DFT results

With HSE06, we obtain for interstitial C near the interface of nitrided SiO2 on 4H-SiC(11-20) (5.3 Å into the amorphous SiO2 from interface 2, bonded to 1 O + 1 Si at charge +2, bonded to 1 O + 2 Si at charge -1) (remark: one site in one model; includes a wider rearrangement of the stack; this method missed its lab check) an E(+2/0) − E_V in terms of the 4H-SiC valence band edge of 0.17 eV, a +2/0 charge-transition level with respect to the 4H-SiC CBM, positive below it of 2.97 eV, a thermodynamic transition level ε(+2/0) relative to the valence band maximum of amorphous SiO2 of 2.74 eV and a thermodynamic transition level (+2/0), energy below the conduction band minimum of amorphous SiO2 of 4.74 eV.